Calculated properties

We ran r2SCAN-D4//ωB97X-D3(BJ) on the gas-phase dipolar dissociation e⁻ + InOCl → InO⁺ (ion–neutral complex) + Cl⁻ + e⁻ (remark: not checked against measurements) and found that its 0 K thermochemical threshold energy is 8.88 eV.
When the gas-phase dissociative electron attachment e⁻ + Ru(allyl)(CO) → Ru(CO)⁻ + allyl is calculated with r2SCAN-D4//ωB97X-D3(BJ) (remark: not checked against measurements), the 0 K thermochemical threshold energy is 1.58 eV.
We ran B2GP-PLYP-D3(BJ)//ωB97X-D3(BJ) on the gas-phase dissociative electron attachment e⁻ + GeMe2(OMe) → GeMe2 + OCH3⁻ (remark: not checked against measurements; a structure keeps a stray imaginary mode) and found that its 0 K thermochemical threshold energy is 1.23 eV.
We ran B2GP-PLYP-D3(BJ)//ωB97X-D3(BJ) on the gas-phase dissociative ionization e⁻ + Ge(OMe)3 → Ge(OMe)2⁺ (rearranged) + OCH3 + 2 e⁻ (remark: not checked against measurements) and found that its 0 K thermochemical threshold energy is 10.43 eV.
When the SiHBr2⁺ + Cl + 2e⁻ channel in electron ionization of gaseous SiHClBr2 is calculated with CCSD(T)//ωB97X-D3(BJ) (remark: not checked against measurements), the 0 K thermochemical threshold energy is 12.22 eV.
When the gas-phase dissociative electron attachment e⁻ + P(SiH3)2 → P(SiH3) + SiH3⁻ is calculated with B2GP-PLYP-D3(BJ)//ωB97X-D3(BJ) (remark: not checked against measurements), the 0 K thermochemical threshold energy is 1.64 eV.
When the gas-phase DEA reaction CF3OCH3 + e⁻ → CF3OCH2 + H⁻ (parent molecule: methyl trifluoromethyl ether) is calculated with PBE0-D3(BJ)//ωB97X-D3(BJ) (remark: not checked against measurements), the 0 K thermochemical threshold energy is 3.53 eV.
We ran PBE0-D3(BJ)//ωB97X-D3(BJ) on the gas-phase dissociative electron attachment e⁻ + CH2=C=CH2 → CH2C≡CH + H⁻ (parent molecule: allene) (remark: not checked against measurements) and found that its 0 K thermochemical threshold energy is 3.18 eV.
We ran PBE0-D3(BJ)//ωB97X-D3(BJ) on the gas-phase dissociative ionization e⁻ + SiCl3(NMe2) → SiCl3⁺ + NMe2 + 2 e⁻ (remark: not checked against measurements) and found that its 0 K thermochemical threshold energy is 11.89 eV.
We ran CCSD(T)//ωB97X-D3(BJ) on the electron-impact fragmentation of ZnH(SiH3) gas into the cation Zn(SiH3)⁺ and the atomic anion H⁻ (remark: not checked against measurements) and found that its 0 K thermochemical threshold energy is 9.37 eV.
We ran ωB97M-V//ωB97X-D3(BJ) on the dissociative (e,2e) reaction of gas-phase GaH(OH2) leading to neutral Ga(OH2) and the H⁺ ion (remark: not checked against measurements) and found that its 0 K thermochemical threshold energy is 16.33 eV.
We ran CCSD(T)//ωB97X-D3(BJ) on the gas-phase dissociative electron attachment e⁻ + AlMe(nPr) → Al(nPr) + CH3⁻ (remark: not checked against measurements) and found that its 0 K thermochemical threshold energy is 1.81 eV.